DFT results

Formula	Space group	System	Functional	Remark	Result
(100) Co2Cu5 surface	Immm, orthorhombic	film thickness 6.1 Å	r²SCAN+rVV10	doubtful	D(E) averaged from about 0.2 eV below to about 0.2 eV above EF 0.448 states/eV per atom; DOS spin polarization near EF -10.40 %
(100) WPtNi surface	I4mm, tetragonal	film thickness 5.4 Å	vdW-DF3-opt2	-	D(E) averaged from about 0.2 eV below to about 0.2 eV above EF 1.219 states/eV per atom